First-principles data

Ca₂NiIr₃Si₄ (space group P-4m2, no. 115); r2SCAN meta-GGA; free-carrier plasma energy without interband screening: 4.04 eV; smallest principal value of unscreened ħω_p: 2.34 eV; lowest plasmon excitation energy: 18.60 eV; localized surface plasmon resonance quality factor −ε_1/ε_2 at 633 nm: 0.86; solar absorptance of an opaque sample: 35 %; T_lum (film thickness 10 nm): 37 %